Si (silicon) (space group Fd-3m), vacancy-type Frank partial with interstitial Zn at its core,, Burgers vector 1/3⟨111⟩, line along ⟨110⟩, fault plane (111), core structure: 5/7 ring, with every atom fourfold, one defect per 15.4 Å of line by HSE06 on r2SCAN geometries (remark: the same calculation in r2SCAN missed its lab check) -> defect–dislocation interaction energy, attraction counted as positive, Fermi energy 0.17 eV above the valence band edge 1.01 eV, defect–dislocation interaction energy, attraction counted as positive, Fermi energy 0.92 eV above the valence band edge 1.59 eV